Computed values

| formula | space group | case | functional | remark | formation energy [eV] | experiment |
|---|---|---|---|---|---|---|
| trigonal GeBi3SbSe7 | P3m1, No. 156 | neutral Sb-on-Se antisite (site 5 of 7), relative to the pure elements, supercell of 36 atoms | rVV10 | - | 1.62 | - |
| rhombohedral GeSb2S4 | R3m, No. 160 | neutral S monovacancy (site 4 of 4), relative to the pure elements, supercell of 28 atoms | rev-vdW-DF2 | - | 1.67 | - |
| hexagonal Ni2Al5 | P63/mmc, No. 194 | neutral N interstitial, 28-atom cell, Ni-rich growth conditions | DFT-LDA | doubtful: it includes the strain energy of another functional's geometry | -1.01 | - |
| orthorhombic ordered Mg0.5Zn0.5F2 | Cmmm, No. 65 | neutral Mg-on-Zn antisite, relative to the pure elements, supercell of 24 atoms | DFT (PBE) | doubtful: it includes the strain energy of another functional's geometry | -3.85 | - |
| monoclinic Mg3Mn2O5 | C2/m, No. 12 | neutral O monovacancy (next to 2 Mg and 4 Mn), relative to the pure elements, supercell of 30 atoms | DFT (PBEsol) | not the ground state; doubtful | 4.78 | - |
| rock-salt LaSe | - | neutral La interstitial, 32-atom cell, Se-rich growth conditions | vdW-DF2 | doubtful: it includes the strain energy of another functional's geometry | 11.36 | - |
| monoclinic CaGa4O7 | C2/c, No. 15 | neutral Ga monovacancy (site 1 of 2), relative to the pure elements, supercell of 24 atoms | MACE-MPA-0 (machine-learned potential) | - | 9.63 | - |
| SnGe | P21/m | neutral Sn interstitial, 24-atom cell, Sn-rich | revPBE | doubtful: it includes the strain energy of another functional's geometry | 2.47 | - |
| monoclinic SnGe10Si | Pm, No. 6 | neutral Ge monovacancy (site 7 of 10), relative to the pure elements, supercell of 24 atoms | SevenNet-0 (machine-learned potential) | - | 0.86 | - |
| monoclinic ordered In0.4Ga0.6As | Cm, No. 8 | neutral As monovacancy (site 2 of 5), relative to the pure elements, supercell of 40 atoms | DFT (PBE) | doubtful: it includes the strain energy of another functional's geometry | 1.65 | - |
| SnSi9 | Cm | neutral Sn-on-Si antisite (site 9 of 9), 30-atom cell, Si-rich | r2SCAN meta-GGA | - | -0.31 | - |
| Hf2NP | R-3m | neutral Hf interstitial, 28-atom cell, from the pure elements | MACE-MPA-0 (machine-learned potential) | - | 6.08 | - |
| hexagonal Zr2AlN | P63/mmc, No. 194 | neutral H interstitial, relative to the pure elements, supercell of 32 atoms | r2SCAN meta-GGA | doubtful: it includes the strain energy of another functional's geometry | -0.14 | - |
| ZrTe2 | P-3m1 | neutral Te vacancy, 27-atom cell, Zr-rich | DFT-LDA | doubtful: it includes the strain energy of another functional's geometry | 1.31 | - |
| Ti2CO | R-3m | neutral C interstitial, 28-atom cell, from the pure elements | PET-OMat-S (machine-learned potential) | - | 4.43 | - |
| InGaO3 | P63/mmc | neutral In-on-Ga antisite, 30-atom cell, from the pure elements | SevenNet-0 (machine-learned potential) | - | 1.06 | - |
| Hf2TiSe6 | C2/m | neutral Se interstitial, 27-atom cell, from the pure elements | rev-vdW-DF2 | - | 1.59 | - |
| InGaN2 | P3m1 | neutral In vacancy, 36-atom cell, from the pure elements | PBE+D3(BJ) | doubtful: it includes the strain energy of another functional's geometry | 5.75 | - |
| cubic Si | Ia-3, No. 206 | neutral monovacancy, relative to the pure elements, supercell of 32 atoms | MACE-MPA-0 (machine-learned potential) | - | 1.76 | Si (Fd-3m): vacancy formation energy = 3.6 eV (error 0.5 eV) |
| trigonal ordered Hf0.5Ti0.5Te2 | P-3m1, No. 164 | neutral Te monovacancy (next to 3 Hf), relative to the pure elements, supercell of 24 atoms | MACE-MPA-0 (machine-learned potential) | doubtful: it includes the strain energy of another functional's geometry | 2.36 | - |
| rhombohedral Hf2CN | R-3m, No. 166 | neutral C-on-N antisite, relative to the pure elements, supercell of 28 atoms | r2SCAN meta-GGA | - | 1.66 | - |
| W2Mo2SeTe7 | Pm | neutral Te vacancy (site 6 of 7), 24-atom cell, from the pure elements | rev-vdW-DF2 | doubtful: it includes the strain energy of another functional's geometry | 1.94 | - |
| rhombohedral BiSbSe3 | R3m, No. 160 | neutral Sb-on-Se antisite (next to 3 Sb), in-plane strain: -0.5% biaxial, plane: (0001), cell size: 35 atoms, μi = μi(pure element) | PET-MAD-S 1.6+D3(BJ) (machine-learned potential) | - | 0.85 | - |
| HfSnO4 | Cmmm | neutral O vacancy (next to 1 Hf and 2 Sn), under +1.6% of biaxial strain in the (100) plane ({110} on the underlying tetragonal axes), 24-atom cell, from the pure elements | MACE-MPA-0 (machine-learned potential) | - | 4.51 | - |
| orthorhombic Ta2TiC3 | Immm, No. 71 | neutral C monovacancy (site 2 of 2), relative to the pure elements, supercell of 30 atoms | vdW-DF | doubtful: it includes the strain energy of another functional's geometry | 0.81 | - |
| rock-salt SnSe | Fm-3m | neutral O interstitial, 32-atom cell, from the pure elements | SCAN | doubtful: it includes the strain energy of another functional's geometry | -1.19 | - |
| Hf3NbO8 | Pmm2 | neutral Hf vacancy (site 1 of 2), 24-atom cell, from the pure elements | DFT (PBEsol) | - | 9.99 | - |
| MgInAlO4 | Imma | neutral O vacancy (next to 2 Al, 1 In and 1 Mg), 28-atom cell, from the pure elements | DFT (PBE) | doubtful: it includes the strain energy of another functional's geometry | 4.78 | - |
| triclinic ordered Sn0.0625Ge0.1875Si0.75 | P1, No. 1 | neutral Ge-on-Si antisite (site 5 of 12), relative to the pure elements, supercell of 32 atoms | DFT (PBEsol) | - | -0.02 | - |
| orthorhombic ordered Sn0.1875Si0.1875Ge0.625 | Imm2, No. 44 | neutral H interstitial, relative to the pure elements, supercell of 32 atoms | PW91 | doubtful: it includes the strain energy of another functional's geometry | 1.09 | - |
| hexagonal ordered Sn1.5Ge1.5N4 | P-6, No. 174 | neutral N monovacancy (next to 2 Ge and 1 Sn), relative to the pure elements, supercell of 28 atoms | rVV10 | doubtful: it includes the strain energy of another functional's geometry | 1.31 | - |
| cubic ZnS | - | neutral S monovacancy, 32-atom cell, S-rich growth conditions | DFT (PBEsol) | doubtful: it includes the strain energy of another functional's geometry | 3.33 | - |